Calculated properties

Formula  Symmetry  Method  Calculated band gap [eV]
Lu2Sn2O7  Fd-3m  DD-RSH-CAM with spin-orbit coupling  5.61